According to MEAM (force field), a neutral Li vacancy (site 2 of 2) in 9R Li in R-3m (48-atom cell, from the pure elements) has a ΔE_f of 0.50 eV.
According to rSCAN, the (001) surface of Ni in Fm-3m (10.4 Å film) (remark: doubtful) has a net spin moment of 0.76 μ_B/atom.
At the GGA-PBEsol level, Hf2GeSi3N8 in Pm shows an E_form of -1.03 eV atom⁻¹.
At the GGA-PBEsol level, the (11-20) surface of PbSnSeTe in R3m (6.6 Å film) shows a calculated electronic band gap of 0.33 eV.
At the GGA-PBE level, Al2N4ScY in Cmmm, #65 shows an electron effective mass m* of 0.26 m_e.
According to HSE06@PBE, wurtzite MgTe has a calculated minimum direct band gap of 3.276 eV. When it is measured, the band gap is 3.49 eV (β, wurtzite, direct).
At the HSE06@PBE level, a two-dimensional crystal of O2W in R3m, #160 (N = 2 layers) (remark: doubtful: the step to a band edge, which was taken from another method's bands, may not hold here) shows a calculated electronic band gap of 2.09 eV.
At the GGA-PBE level, the (11-20) surface of ordered Sc0.5In0.5N in R-3m, #166 (14.8 Å thin film) shows a conduction band minimum below the vacuum level of 3.74 eV.
At the r²SCAN level, the neutral V_N defect in CNTaTi in R3m, #160 (28-atom supercell, elemental reference states) shows a ΔE_f of 2.36 eV.
At the r²SCAN level, the C_P defect in AgP4TiZn3 in P-43m, #215 (site fraction 1/16) shows a cell length a of 5.578 Å, a mean distance between the dopant and its 5 nearest neighbours of 2.097 Å and a ΔV_atom/V_atom of -2.496 %.
At the DFT-LDA level, the (10-10) surface of ordered KCl0.5Br0.5 in R-3m, #166 (6.4 Å thin film) shows a mean distance to the closest neighbouring atom of 2.965 Å, a geometric slab thickness excluding atomic radii of 6.353 Å and a smallest interatomic separation of 2.867 Å.
According to GGA-PBEsol, a (001)-oriented film of Al (~10 Å thick) has a cell length a of 2.839 Å, a mean distance to the closest neighbouring atom of 2.834 Å and a z_max − z_min of the atomic positions of 8.074 Å.
According to r²SCAN, the F_N defect in delta-HfN (site fraction 1/16) has a cell length a of 4.532 Å, a mean distance between the dopant and its 6 nearest neighbours of 2.458 Å and a ΔV_atom/V_atom of 1.343 %.
According to DFT-LDA, ordered Zr0.5Ti0.5Si in P21/m, #11 has a smallest interatomic separation of 2.396 Å.
According to GGA-PBEsol, the (11-20) surface of Ga2InP3 in P3m1, #156 (3.9 Å thin film) has a surface energy σ of 0.61 J m⁻².
At the GGA-PBE level, C6CrTa3V2 in P-6, #174 shows a crystallographic density D_x of 9.684 g/cm³, a mean distance to the closest neighbouring atom of 2.041 Å, a cell length a of 5.130 Å, a lattice constant c of 5.785 Å, an average bond length from V to its 3 closest atoms of 2.081 Å and an average bond length from Cr to its 3 closest atoms of 1.907 Å.
At the r2SCAN+rVV10 level, the Mg_Al defect (site 2 of 4) in kyanite (Al2O5Si) (site fraction 1/8) shows a total spin magnetic moment of the cell of 0.983 μB and a largest single-site spin moment (m_max) of 0.118 μB.
At the GGA-PBE level, ordered Zr0.25Ti0.75B2 in P6/mmm, #191 shows a D(E) averaged from about 0.4 eV below to about 0.4 eV above E_F of 0.127 states/eV per atom.
At the HSE level, CaClPSr in P4/mmm, #123 shows a calculated minimum direct band gap of 0.912 eV.
According to MACE-MPA-0 (machine-learned potential), a neutral N vacancy (3-fold site) in SrSiN2 in P21/c (32-atom cell, from the pure elements) has a ΔE_f of 3.47 eV.
According to PBE0@PBE, NbO5Ta in C2/m, #12 has a calculated electronic band gap of 4.37 eV.
According to SevenNet-0 (machine-learned potential), the (0 0 1) surface of BCo in Pnma, #62 (7.8 Å thin film) has a surface energy σ of 2.60 J m⁻².
According to r²SCAN, the neutral O_i defect in ordered In0.5Ga0.5N in R3m, #160 (supercell size: 28 atoms) has a maximum host-atom displacement Δr_max of 0.594 Å.
According to DFT-LDA, the Se_I defect in a sheet of I2Zn (site fraction 1/24) has an ionization energy of 6.01 eV.
According to r²SCAN, the neutral V_O defect (next to 2 Si and 1 Sn) in ordered Sn0.5Si0.5O2 in P-421m, #113 (24-atom supercell, elemental reference states) has a ΔE_f of 4.63 eV.
According to r2SCAN+rVV10, the neutral Mo_i defect in MoNbSe3Te in P3m1, #156 (supercell size: 24 atoms) (remark: doubtful: the average over energy may be far from the value at the Fermi level itself, and can even change the other way) has a D(E) averaged from about 0.4 eV below to about 0.4 eV above E_F of 0.455 states/eV per atom.
At the rev-vdW-DF2 level, ordered Al0.5In0.5N in R3m, #160 shows an electron effective mass m* of 0.14 m_e.
At the GGA-PBEsol level, the (1 0 0) surface of CuLaOSe in P4/nmm, #129 (8.0 Å thin film) shows a mean distance to the closest neighbouring atom of 2.322 Å, a geometric slab thickness excluding atomic radii of 6.190 Å and a smallest interatomic separation of 2.252 Å.
According to r²SCAN, the (11-20) surface of CaTiO2Te in P3m1 (7.3 Å film) has a conduction band minimum below the vacuum level of 3.28 eV.
According to GGA-PBEsol, rhombohedral Sb has a cell length a of 4.324 Å and a lattice constant c of 11.03 Å. Experimentally, Sb (R-3m) has a = 4.308 Å (rhombohedral, hexagonal axes).
According to GGA-PBEsol, the (10-10) surface of MoN2V in P-3m1, #164 (7.2 Å thin film) has a surface energy σ of 2.42 J m⁻².
At the MACE-MPA-0 (machine-learned potential) level, the (0 1 0) surface of ordered Ga0.8Al0.2As0.8Sb0.2 in Cm, #8 (4.1 Å thin film) shows a surface energy σ of 0.50 J m⁻².